Calculated properties

DD-PBE0 on HSE06 geometries predicts that a pair made of substitutional La on the Hf site and substitutional W on the Hf site (LaHf–WHf) in monoclinic HfO₂ (charge +2, spin 1/2, about C1 symmetry, nucleus: W with 7 O at 1.83 to 2.23 Å, part of the defect, 4.6 Å from the atom with the most spin) (remark: transition-metal guests' couplings missed their lab check; the isotropic part lacks core polarization) has an axial part b of the tungsten-183 hyperfine interaction (A∥ = a_iso + 2b) of 0.04 MHz.